First-principles data

Ca2Rh3CuSb4 (C222), Cd substituting for Ca, 1 in 6
functional: optB88-vdW
average DOS within approximately ±0.4 eV of the Fermi level: 0.555 states/eV per atom